Relaxed structures from a DFT study of interstitial O near the interface of SiO2 on Si(111)

They can include metastable forms and reference structures, such as a clean host or a free molecule. Learned potentials proposed many of the starting structures, and made any amorphous part.

A periodic cell (H12O171Si364), relaxed in HSE06:
547
Lattice="11.5491 13.3358 0 -11.5491 13.3358 0 -0.2515 0.7446 30.4363" pbc="T T T"
Si -2.017 3.608 0.563
Si 7.587 13.532 0.649
Si -2.025 16.945 0.557
Si -0.149 0.259 0.703
Si -1.971 10.249 0.682
Si -5.955 10.323 0.693
Si 5.578 10.319 0.694
Si -3.947 13.532 0.662
Si -0.118 13.602 0.711
Si 0.011 20.227 0.725
Si 3.741 20.264 0.735
Si -2.006 23.559 0.669
Si 1.833 23.604 0.731
Si 1.944 3.429 0.75
Si 0.016 6.88 0.754
Si 3.723 6.965 0.821
Si 1.841 10.27 0.759
Si -7.788 13.703 0.818
Si 3.756 13.725 0.794
Si 1.938 16.786 0.752
Si -5.894 16.922 0.842
Si 5.662 16.928 0.834
Si -3.939 6.838 0.857
Si -3.946 20.192 0.851
Si -0.104 2.489 1.444
Si -3.968 9.156 1.351
Si 7.558 9.159 1.383
Si -9.726 12.51 1.448
Si -3.914 15.792 1.409
Si -0.105 15.833 1.442
Si 7.636 15.791 1.401
Si 1.882 5.699 1.509
Si -1.95 5.789 1.499
Si -7.81 9.147 1.523
Si -0.068 9.124 1.502
Si 9.51 12.444 1.472
Si -5.882 12.51 1.514
Si -2.017 12.462 1.488
Si 1.838 12.515 1.463
Si 5.652 12.515 1.498
Si -1.955 19.131 1.476
Si 1.882 19.054 1.484
Si -0.079 22.464 1.482
Si 3.738 9.174 1.595
Si -5.901 19.149 1.579
Si 5.649 19.148 1.584
Si -7.742 15.821 1.771
Si 3.806 15.835 1.761
Si -0.088 2.486 3.822
Si -3.94 9.153 3.754
Si 7.599 9.155 3.775
Si -9.719 12.493 3.818
Si -2.011 12.475 3.84
Si 1.837 12.497 3.832
Si 9.528 12.468 3.828
Si -3.911 15.804 3.794
Si -0.089 15.826 3.82
Si 7.636 15.803 3.789
Si -1.976 19.134 3.833
Si 1.861 19.109 3.847
Si -0.087 22.473 3.834
Si -1.973 5.794 3.851
Si 1.861 5.765 3.868
Si -7.785 9.148 3.866
Si -0.082 9.135 3.851
Si 3.764 9.165 3.922
Si -5.865 12.491 3.865
Si 5.676 12.494 3.857
Si -5.874 19.155 3.913
Si 5.674 19.155 3.914
Si 3.78 15.822 4.048
Si -7.768 15.818 4.057
Si -3.919 4.693 4.601
Si -2.023 8.036 4.6
Si 1.84 8.01 4.628
Si -5.844 8.057 4.632
Si -7.798 11.38 4.632
Si -3.935 11.357 4.609
Si -0.08 11.368 4.618
Si 7.605 11.362 4.61
Si -2 14.702 4.617
Si 9.546 14.696 4.607
Si -3.916 18.032 4.601
Si -0.069 18.03 4.644
Si 1.839 21.35 4.608
Si -2.024 21.372 4.594
Si -0.087 24.703 4.608
Si -0.069 4.687 4.658
Si 3.774 4.717 4.734
Si 5.703 8.052 4.652
Si 3.753 11.396 4.662
Si -9.734 14.694 4.665
Si -5.811 14.698 4.676
Si 1.815 14.701 4.667
Si 5.734 14.699 4.671
Si 3.768 18.056 4.726
Si -3.916 4.707 6.96
Si -0.069 4.701 7.003
Si -2.011 8.04 6.97
Si 1.847 8.026 6.978
Si -5.842 8.055 6.987
Si 5.708 8.052 7.002
Si -7.785 11.379 6.991
Si -3.923 11.362 6.969
Si -0.082 11.372 6.974
Si 3.764 11.387 7.014
Si 7.621 11.365 6.97
Si -9.722 14.696 7.018
Si -5.822 14.699 7.017
Si -2 14.706 6.977
Si 1.826 14.7 7.021
Si 5.72 14.7 7.015
Si 9.546 14.704 6.969
Si -3.913 18.045 6.961
Si -0.071 18.041 6.992
Si -2.01 21.376 6.965
Si 1.847 21.365 6.961
Si -0.085 24.708 6.964
Si 3.779 4.715 7.057
Si 3.773 18.052 7.051
Si 1.834 23.587 7.745
Si -0.097 0.247 7.783
Si -2.002 3.593 7.752
Si 1.848 3.589 7.791
Si -3.928 6.928 7.771
Si -0.078 6.932 7.764
Si 3.779 6.944 7.785
Si -5.85 10.275 7.772
Si -1.999 10.26 7.769
Si 1.834 10.252 7.757
Si 5.699 10.274 7.779
Si -7.77 13.602 7.78
Si -3.907 13.577 7.775
Si -0.096 13.584 7.791
Si 3.774 13.609 7.796
Si 7.637 13.58 7.77
Si -5.823 16.932 7.766
Si -1.999 16.932 7.755
Si 1.843 16.929 7.788
Si 5.72 16.933 7.762
Si -3.923 20.264 7.777
Si -0.077 20.27 7.755
Si 3.778 20.283 7.773
Si -2.001 23.597 7.761
Si -1.997 3.605 10.098
Si 1.856 3.599 10.134
Si -3.925 6.937 10.136
Si -0.061 6.939 10.121
Si 3.784 6.938 10.127
Si 1.83 10.248 10.11
Si -5.843 10.277 10.128
Si -1.993 10.269 10.133
Si 5.705 10.276 10.133
Si -7.764 13.609 10.142
Si -3.913 13.583 10.125
Si -0.097 13.586 10.147
Si 7.631 13.585 10.118
Si 11.453 13.588 10.138
Si -5.812 16.937 10.107
Si -1.996 16.943 10.103
Si 1.849 16.936 10.132
Si 5.731 16.937 10.104
Si -3.921 20.275 10.14
Si -0.061 20.276 10.113
Si 3.782 20.275 10.117
Si -1.994 23.607 10.126
Si 1.832 23.585 10.097
Si 3.776 13.61 10.157
Si -0.084 2.49 10.878
Si -1.983 5.832 10.884
Si 1.866 5.822 10.912
Si -0.086 9.146 10.947
Si -7.78 9.164 10.872
Si -3.914 9.168 10.915
Si 3.769 9.163 10.881
Si -9.701 12.47 10.864
Si -5.837 12.493 10.932
Si 1.839 12.466 10.886
Si 5.709 12.493 10.93
Si -3.897 15.807 10.889
Si -0.087 15.824 10.887
Si 7.649 15.808 10.882
Si -7.741 15.856 10.887
Si 3.8 15.861 10.888
Si -5.85 19.148 10.911
Si 5.694 19.148 10.908
Si -1.98 19.17 10.888
Si 1.865 19.16 10.908
Si -3.912 22.508 10.918
Si -0.085 22.484 10.936
Si -2.017 12.48 10.964
Si 9.529 12.485 10.951
Si -0.072 2.499 13.217
Si -1.962 5.84 13.23
Si 3.768 9.164 13.218
Si -9.7 12.462 13.202
Si 1.833 12.452 13.23
Si -3.879 15.808 13.236
Si -0.079 15.831 13.228
Si 7.667 15.808 13.226
Si -7.72 15.888 13.232
Si 3.816 15.892 13.23
Si -1.961 19.181 13.234
Si 3.766 22.5 13.209
Si 1.884 5.825 13.271
Si -0.096 9.14 13.323
Si -3.906 9.175 13.275
Si -5.835 12.5 13.297
Si -2.038 12.492 13.337
Si 5.708 12.5 13.292
Si 9.509 12.5 13.32
Si -5.852 19.142 13.268
Si 5.69 19.14 13.266
Si 1.88 19.162 13.267
Si -3.903 22.52 13.278
Si -0.094 22.48 13.311
Si -9.652 14.72 13.828
Si 1.891 14.717 13.837
Si -3.88 4.706 13.926
Si -5.851 8.053 13.939
Si 5.705 8.056 13.941
Si -3.876 18.043 13.936
Si -0.045 4.713 14.019
Si 1.873 8.044 14.047
Si -7.773 11.369 14.012
Si 3.773 11.37 14.019
Si -5.821 14.752 14.029
Si 5.719 14.754 14.006
Si -0.047 18.049 14.021
Si 1.871 21.382 14.039
Si -0.097 24.731 14.022
Si -2.032 8.021 14.13
Si -0.112 11.377 14.074
Si -1.969 14.73 14.115
Si 9.586 14.737 14.096
Si -2.029 21.365 14.131
Si -3.953 11.363 14.181
Si 7.595 11.376 14.182
Si -7.768 18.075 14.176
Si 3.772 18.076 14.181
Si -9.601 14.705 16.11
Si 1.935 14.695 16.119
Si 7.698 18.009 16.238
Si -5.854 8.054 16.253
Si 5.707 8.058 16.255
Si 5.716 14.771 16.343
Si -3.844 18.017 16.25
Si -0.006 4.726 16.366
Si 1.887 8.05 16.397
Si -7.799 11.359 16.356
Si -0.167 11.369 16.433
Si 3.747 11.359 16.363
Si -5.817 14.77 16.375
Si -0.012 18.063 16.367
Si 1.884 21.387 16.389
Si -0.134 24.745 16.363
Si -2.066 7.957 16.525
Si -1.935 14.755 16.505
Si 9.627 14.768 16.483
Si -2.06 21.319 16.527
Si -3.996 11.344 16.598
Si 7.557 11.371 16.602
Si -7.76 18.088 16.618
Si 3.773 18.087 16.627
Si -7.736 13.6 17.016
Si 3.81 13.6 17.017
Si 1.839 3.471 17.142
Si -4.096 6.803 17.145
Si 1.782 10.284 17.098
Si 0.079 13.632 17.058
Si -11.455 13.658 17.054
Si 7.624 13.694 17.143
Si 5.804 16.997 17.144
Si 1.778 23.627 17.069
Si -1.922 3.698 17.223
Si -0.028 6.94 17.167
Si -3.925 13.653 17.174
Si 1.82 16.798 17.153
Si -5.732 17.006 17.168
Si -1.921 17.027 17.23
Si -4.081 20.153 17.158
Si -0.032 20.282 17.162
Si -2.006 23.572 17.232
Si 3.866 7.068 17.288
Si -5.983 10.169 17.262
Si -2.059 10.175 17.307
Si 5.572 10.174 17.262
Si 3.855 20.407 17.299
H -7.801 13.625 18.494
H 3.763 13.639 18.497
O -10.985 13.827 18.637
O 0.559 13.8 18.636
O 1.571 3.009 18.72
O -4.643 6.484 18.692
O 1.684 10.301 18.73
O 1.526 16.336 18.729
O -4.607 19.831 18.711
O 1.646 23.655 18.698
O -4.1 13.858 18.8
O 7.454 14.004 18.756
O 6.144 17.23 18.751
O -5.401 17.255 18.775
O -1.811 3.93 18.861
O 4.152 7.45 18.89
O -6.296 9.866 18.875
O 5.243 9.866 18.869
O -1.807 17.254 18.868
O 4.13 20.807 18.901
O -1.827 23.482 18.877
O -2.024 9.962 18.953
Si 0.19 6.826 19.497
Si -10.302 14.986 19.543
Si 1.211 14.97 19.545
Si 0.199 20.168 19.489
Si 6.565 18.526 19.636
Si -4.958 18.545 19.663
Si 4.565 8.728 19.835
Si -7.01 8.753 19.843
H 1.255 19.196 19.848
H 1.226 5.836 19.867
O -1.273 6.284 20.038
O 8.083 11.838 20.003
O -1.249 19.605 20.045
O 0.639 8.281 20.109
O -3.568 11.684 20.129
Si 8.072 13.437 20.117
O 0.626 21.631 20.1
Si 1.616 22.922 20.126
Si -2.019 4.84 20.196
Si 1.65 9.558 20.154
Si -3.505 13.29 20.172
Si -1.994 18.162 20.207
Si -2.576 23.858 20.25
O 9.568 13.974 20.326
O -8.957 14.439 20.253
O 2.56 14.439 20.257
O -3.611 4.936 20.442
Si -2.647 10.384 20.382
O -1.987 13.784 20.351
O 3.178 9.188 20.527
O -3.583 18.275 20.467
O 3.146 22.571 20.505
O 0.213 1.935 20.744
O 0.153 15.222 20.733
O 5.32 18.719 20.665
O -6.18 18.76 20.709
O -3.603 22.717 20.7
O -6.022 8.509 21.126
O 5.595 8.479 21.085
O -3.563 9.246 21.062
O 1.141 10.642 21.227
O 1.096 24.009 21.189
O -1.475 10.7 21.422
O -4.327 13.841 21.411
O 7.219 13.908 21.368
Si -0.89 14.214 21.446
Si 10.684 14.29 21.438
O -1.521 24.068 21.437
O -1.423 4.163 21.514
O -1.381 17.477 21.513
O -6.764 14.728 21.587
O 4.764 14.745 21.559
Si -8.362 14.797 21.705
Si 3.167 14.8 21.701
Si 6.845 9.193 21.857
O -0.178 26.249 21.91
Si -4.843 9.163 22.05
Si -0.103 11.266 22.024
O -0.147 12.879 21.958
Si -0.13 24.64 22.004
O -8.822 16.288 22.139
O 2.691 16.284 22.146
Si 5.195 18.832 22.275
Si -6.326 18.867 22.32
Si -5.484 14.237 22.422
Si 6.037 14.216 22.381
O 1.422 6.798 22.624
O -5.246 10.627 22.61
O 6.38 10.553 22.596
O 1.386 20.107 22.591
O -4.915 6.087 22.684
O -1.515 15.104 22.652
O 10.097 15.15 22.682
O 3.969 6.46 22.771
O -8.913 13.769 22.838
O 2.651 13.761 22.838
O -4.893 19.428 22.771
O 3.94 19.749 22.763
Si -1.089 3.392 22.876
Si -1.121 16.672 22.874
H 0.627 7.168 23.006
O 5.14 17.415 23.049
H 0.609 20.529 22.957
O -6.402 17.436 23.061
O -3.939 21.74 23.064
O 0.449 3.551 23.237
O 5.618 12.912 23.197
O -5.914 12.996 23.328
O 0.408 16.768 23.302
O -4.459 8.4 23.446
O 6.572 15.295 23.44
O -4.913 15.369 23.406
Si 2.005 3.402 23.522
O 0.016 10.789 23.55
Si 1.978 16.704 23.545
O 0.024 24.181 23.53
Si 2.597 6.328 23.637
Si 2.553 19.648 23.616
Si 6.071 11.524 23.844
Si -5.494 11.564 23.896
Si -4.305 20.409 23.875
Si -4.535 6.89 24.015
O -1.853 4.041 24.124
O 2.529 4.789 24.088
O -1.916 17.343 24.09
O 2.46 18.118 24.092
Si -5.549 16.631 24.165
Si 5.984 16.6 24.154
Si -9.302 14.032 24.397
Si 2.281 14.01 24.403
O -3.141 6.327 24.645
O -9.246 15.62 24.648
O -3.08 19.682 24.645
O -10.816 13.581 24.672
O 0.768 13.562 24.684
O 2.347 15.598 24.662
O 4.838 11.025 24.751
O -6.729 11.064 24.799
O 7.332 11.745 24.849
O 7.222 17.383 24.802
O 2.317 10.842 24.916
O -4.199 11.707 24.87
H -1.669 13.045 24.886
H 9.844 13.066 24.858
O -4.351 17.419 24.877
O -5.552 20.876 24.877
Si 0.721 23.908 24.949
O 2.395 7.108 25.047
Si 0.74 10.539 24.959
O 2.366 20.467 25.009
O 2.301 24.207 24.957
Si -2.914 4.762 25.069
Si -2.917 18.108 25.071
O 5.792 19.955 25.064
O 0.61 8.984 25.321
O -8.259 13.248 25.346
O 3.33 13.208 25.332
O -6.114 19.598 25.259
O 0.582 22.345 25.275
O -6.544 16.176 25.354
O 4.998 16.221 25.372
Si 3.568 11.62 25.549
Si -8.005 11.668 25.581
Si -0.418 13.016 25.639
Si -0.461 26.373 25.622
O 0.04 11.505 26.046
O -0.003 24.862 26.031
Si 1.493 7.897 26.12
Si 1.461 21.261 26.085
Si 7.525 11.977 26.443
Si -3.982 11.931 26.46
O -2.464 4.638 26.618
O -2.423 17.987 26.605
Si 5.726 19.607 26.649
O 7.497 13.542 26.833
O -2.592 11.231 26.9
O 8.929 11.306 26.894
O -3.945 13.492 26.86
O 10.915 13.932 26.944
Si -6.524 16.426 26.946
Si 5.07 16.599 26.939
Si -5.903 19.409 26.895
O 0.361 7.102 26.989
O -0.576 13.908 26.964
O 0.333 20.459 26.951
O 3.772 11.387 27.14
O 5.791 18.047 27.05
O -4.52 7.033 27.176
O 2.516 8.526 27.201
O -7.777 11.459 27.172
O -5.805 17.85 27.232
O -4.524 20.145 27.207
O 2.456 21.915 27.184
O -5.174 11.244 27.276
O 6.36 11.258 27.267
O 4.355 20.136 27.279
O -7.998 16.508 27.563
O 3.619 16.663 27.616
O 4.372 6.666 27.654
O -5.736 15.235 27.68
O 5.892 15.457 27.717
O -0.64 3.112 27.805
O -0.902 9.34 27.829
O 8.453 15.748 27.811
O -3.209 15.808 27.774
O -0.69 16.414 27.812
O -0.947 22.685 27.782
Si -2.144 3.695 27.895
O 1.545 15.124 27.925
Si -2.178 17.029 27.886
O -6.676 9.23 28.02
O 4.921 9.18 28.002
Si -6.532 10.833 28.002
Si 5.019 10.79 27.989
Si -4.271 14.631 27.954
Si 7.276 14.681 27.956
O -10.045 15.014 28.005
Si 3.747 21.419 28.022
Si -2.29 23.558 28.044
Si -0.095 1.608 28.062
O -2.078 7.025 28.085
Si -0.636 7.751 28.095
Si 3.758 8.074 28.124
Si -2.222 10.238 28.115
Si -0.046 14.953 28.055
O -2.085 20.353 28.093
Si -0.655 21.104 28.068
O -3.524 22.503 28.062
Si -3.571 7.603 28.312
O -3.464 9.212 28.296
Si -3.595 20.904 28.256
Si -8.909 15.895 28.728
Si 2.667 15.975 28.709
O -2.327 4.415 29.339
O -2.35 17.744 29.334
O 7.287 14.068 29.447
O -2.066 11.088 29.475
O -6.481 11.341 29.524
O 5.04 11.286 29.518
O -4.207 14.064 29.461
O -0.451 14.371 29.504
O 10.985 14.378 29.5
O -0.005 20.942 29.53
O 3.371 21.029 29.531
O -2.188 24.327 29.457
O 1.978 3.774 29.595
O -0.006 7.565 29.561
O 3.286 7.885 29.637
O 3.478 14.909 29.632
O 1.967 17.152 29.595
O -4.252 7.185 29.696
H 1.634 10.967 29.706
O -8.057 14.871 29.655
O -4.266 20.613 29.677
H 1.603 24.316 29.676
H -6.308 17.666 29.8
H 5.25 17.689 29.79
